r²SCAN+rVV10 and r²SCAN gives ZnGaAlTe₄ (I4̄, no. 82) (remark: signs depend on the cell's orientation) an e14 coefficient of 0.05 C/m², an e15 coefficient of 0.02 C/m², an e31 coefficient of 0.01 C/m² and an e36 coefficient of 0.06 C/m².
r2SCAN gives BeCdGe₂As₄ (I4̄, no. 82) (remark: signs depend on the cell's orientation) an e14 coefficient of 0.08 C/m², an e15 coefficient of 0.02 C/m², an e31 coefficient of 0.05 C/m² and an e36 coefficient of 0.17 C/m².
r2SCAN predicts that La₃BeInS₇ (P6₃, no. 173) (remark: signs depend on the cell's orientation) has an e14 coefficient of -0.08 C/m², an e15 coefficient of 0.18 C/m², an e31 coefficient of -0.03 C/m² and an e33 coefficient of -1.34 C/m².
r²SCAN+rVV10 and r²SCAN gives BaSb (P-6m2) (remark: signs depend on the cell's orientation) an e22 coefficient of -0.08 C/m².
r2SCAN predicts that chalcopyrite CuAlS2 (I-42d) (remark: signs depend on the cell's orientation) has an e14 coefficient of 0.14 C/m² and an e36 coefficient of 0.11 C/m².
r2SCAN gives Cu₆NbVSe₈ (P4̄2m, no. 111) (remark: signs depend on the cell's orientation) an e14 coefficient of -0.12 C/m² and an e36 coefficient of -0.12 C/m².
r2SCAN gives BaZrGe2O7 (C2) (remark: signs depend on the cell's orientation) an e14 coefficient of 0.03 C/m², an e16 coefficient of 0.48 C/m², an e21 coefficient of -0.19 C/m², an e22 coefficient of -0.37 C/m², an e23 coefficient of -0.37 C/m² and an e25 coefficient of 0.00 C/m².
r2SCAN predicts that Sr₃Sc₄O₉ (R3, no. 146) (remark: signs depend on the cell's orientation) has an e11 coefficient of -0.11 C/m², an e14 coefficient of 0.23 C/m², an e15 coefficient of -0.14 C/m², an e22 coefficient of 0.02 C/m², an e31 coefficient of -0.03 C/m² and an e33 coefficient of -3.14 C/m².
r2SCAN predicts that GaSi₃C₃N (Pm, no. 6) (remark: signs depend on the cell's orientation) has an e11 coefficient of 0.46 C/m², an e12 coefficient of -0.16 C/m², an e13 coefficient of -0.19 C/m², an e15 coefficient of -0.04 C/m², an e24 coefficient of 0.05 C/m² and an e26 coefficient of -0.05 C/m².
r²SCAN+rVV10 and r²SCAN gives AgIn₅Te₄Se₄ (P4̄2m, no. 111) (remark: signs depend on the cell's orientation) an e14 coefficient of 0.18 C/m² and an e36 coefficient of 0.17 C/m².
r²SCAN+rVV10 and r²SCAN predicts that BaAg2GeSeS3 (P1) (remark: signs depend on the cell's orientation) has an e11 coefficient of -0.20 C/m², an e12 coefficient of 0.01 C/m², an e13 coefficient of -0.08 C/m², an e14 coefficient of -0.03 C/m², an e15 coefficient of 0.00 C/m² and an e16 coefficient of 0.01 C/m².
r2SCAN gives Ba3Sc2Ge4O14 (C2) (remark: signs depend on the cell's orientation) an e14 coefficient of 0.14 C/m², an e16 coefficient of -0.31 C/m², an e21 coefficient of -0.43 C/m², an e22 coefficient of 0.45 C/m², an e23 coefficient of -0.22 C/m² and an e25 coefficient of 0.06 C/m².